Simulation summary

The B_Si–V_Si pair in 4H-SiC [P63mc, no. 186] (in its lowest form at each charge) was studied in DD-r2SCAN (remark: the spin is unsure; not checked against measurements), where its relaxation volume for q = -1, E_F at the VBM equals -2.6 Å³, its Ω_rel for q = -1 with E_F at the conduction-band minimum equals -3.1 Å³, its slope of defect formation energy vs. (001) biaxial tensile strain, charge state -1, Fermi level at VBM equals 95 meV/%, its strain derivative of the defect formation energy for uniaxial stress along [100] (tensile strain positive), charge state -1, E_F at the VBM, minimum over defect orientations equals -1 meV/% and its upper limit over orientations of the formation energy vs. tensile strain slope, uniaxial stress along [100], charge -1, Fermi energy at the valence band edge equals 65 meV/%.
Within DD-r2SCAN, the N_O–Y_Hf pair in polar orthorhombic HfO2 [Pca21, no. 29] (in its lowest form at each charge) (remark: not checked against measurements) is found to have a relaxation volume for q = +2, E_F at the VBM of 11.6 Å³, an Ω_rel for q = +2 with E_F at the conduction-band minimum of 15.3 Å³, a slope of defect formation energy vs. (001) biaxial tensile strain, charge state +2, Fermi level at VBM of -262 meV/% and a strain coefficient of the formation energy for uniaxial stress along [100], tension positive, charge state q = +2, E_F = VBM of -48 meV/%.